First-principles data

We ran r²SCAN+rVV10 on the band of the torsion of OH bonded to Si (one mode per cell) at the reacting site after the step O-HfCl(OH)2* + H2O → O-Hf(OH)3* + HCl (earlier: HfCl4 binds at O-H and loses Cl as HCl, then H2O replaces the grafted group's Cl with OH, releasing HCl (twice)) on Q³ α-cristobalite SiO$_2$(101) surface (4.9 SiOH nm⁻²) (1.6 nm² surface cell) (remark: not checked against measurements; the product may have lower forms) and found that its per-cell infrared absorption intensity for light polarized normal to the surface is 24 km/mol.